Simulation summary

Crystal	Space group	System	Theory	Remark	Result
ZrO2 (polar orthorhombic Pca2₁) doped with Zn on 3.12% of the cation sublattice and charge-balanced by vacancies on 1.56% of O sites	-	(111) thin film under -2% biaxial strain, one quasirandom Zr31ZnO63 supercell	DFT (r2SCAN)	not checked against measurements	unit-cell dimension a 5.238 Å; b-axis lattice parameter 5.039 Å; unit-cell parameter c 5.077 Å
amorphous In-Ga-Zn oxide (In:Ga:Zn = 3:1:1)	-	In atom (with a share of the trapped electrons; neighbours O at 2.08, 2.11 and 2.14 Å; nearest metal In at 2.76 Å; 1.56 Å from the defect) at an O vacancy holding one H (charge -1; as H on metal; the missing O was bonded to 2 In and 1 Zn; nearest metals In at 1.6 Å, In at 2.1 Å, In at 2.2 Å, Zn at 2.6 Å and Zn at 3.1 Å)	DFT (r2SCAN)	a learned potential made the glass; it may ionize in a larger cell; metals trap two of the electrons, and in HSE06 such forms are almost never as stable as charge +1	number of s electrons gained within the atom's sphere on introducing the defect 0.16
TiN(111), with a full layer of O in the places of the next N, and H on one O in three	-	Hf atom (bonded to 4 O, and to O of the surface) of intact adsorbed Hf(OMe)4, coverage 1.08 per nm²	r2SCAN ΔSCF on r2SCAN+rVV10 geometries	not checked against measurements; an idealized termination; less sure for a transition metal in a compound	initial-state part of the Hf 4f7/2 shift (relative to Hf bonded to 4 O in gaseous Hf(OMe)4, after adding the adsorbate-free surface's work function) 0.92 eV
low-density amorphous InGaZnO4 (5.24 g/cm³)	-	11 non-hydroxyl O atoms (those within 4 Å of the defect) at interstitial H (charge +1; as a hydroxyl; nearest metals Zn at 2.7 Å, Zn at 2.7 Å, Zn at 2.7 Å, Zn at 3.5 Å and In at 3.8 Å)	DFT (r2SCAN)	not checked against measurements; a learned potential made the glass; without the cell's charged background, about 0.2 eV higher per unit of positive charge	average initial-state O 1s core-level binding energy shift relative to the same atoms in the defect-free structure 0.06 eV
Al3Sc	Pm-3m	nitrogen trapped by the scandium vacancy, nitrogen with 4 Al and 1 Sc in its coordination shell	DFT (r2SCAN)	rough, from a coarse k-mesh	Ω_rel -3.9 Å3
MoCl2/Mo(111)	-	-	r2SCAN+rVV10//rev-vdW-DF2	the same calculation in rev-vdW-DF2 missed its lab check; some starts fell apart, so it may be short-lived	formation energy w.r.t. Mo(s) + HCl(g) + H2(g) -4.51 eV
amorphous SiO2 with 4.1 OH per nm²	-	Mo(CO)6 adsorbed on a full inhibitor layer of butyl(dimethylamino)dimethylsilane (bound by SiMe2(nBu)(NMe2) + H* → SiC6H15* + C2H7N; 2.1 per nm²), less one molecule per cell,, 1.45 nm² cell, gas at 10 Pa	transition-state theory on rev-vdW-DF2//r2SCAN+rVV10	not checked against measurements; one patch of a glass that a learned potential made; the slab has a lower form; with estimated vibrations	log10 of the fractional coverage of physisorbed or chemisorbed intact molecules in equilibrium with the gas at 250 °C, not counting reactions -8.8
SiF4* → SiF3* + F* on Ru/Si-terminated RuSi(110) with the CsCl structure	-	-	harmonic transition-state theory on rev-vdW-DF2	this method missed its lab check on barriers; DFT didn't follow the whole path	log10(k_f/s⁻¹) at 200 °C 2.7; log10(k_f/s⁻¹) at 300 °C 4.3; log10(k_f/s⁻¹) at 400 °C 5.4; log10 of the reverse rate constant in s⁻¹ at 300 °C, per site at unit coverages 2.0; base-10 logarithm of the reactive sticking coefficient at 300 °C -9.0